DFT results

With PBEsol against the same mixture relaxed again, we obtain for Os$_3$CuAl$_6$ (space group P4/mmm, tetragonal) (compare: mixture) an energy in PBEsol above the mixture of its competing phases of 22 meV per atom.
Calculations on Mn$_2$CoZn (space group Imm2, orthorhombic) with r2SCAN meta-GGA (remark: the magnetic order is undecided) yield a magnetic moment of 0.00 μB per atom.